Calculated properties

| crystal | symmetry | case | theory | remark | result |
|---|---|---|---|---|---|
| elemental tantalum (Ta) | Im-3m | interstitial Be (Be_{i}) diffusion | r²SCAN | - | net Bader charge of the Be atom in the transition state 0.16 e; local magnetic moment on Be in the transition state 0 μ_B; transition-state relaxation volume 12.4 Å3; minimum Be-Ta distance at the transition state 2.20 angstrom |
| vanadium(III) nitride (VN) | P-6m2 | Be diffusion by exchange with a vacancy, on V's site, paired with a vacancy of V | r²SCAN | a structure wasn't relaxed in its final electronic state | net atomic charge of Be from Bader analysis, lowest-energy state 1.72 e; local magnetic moment on Be in the most stable configuration 0.04 μ_B; ground-state relaxation volume -0.9 Å3; shortest Be–N interatomic distance in the most stable configuration 1.64 angstrom |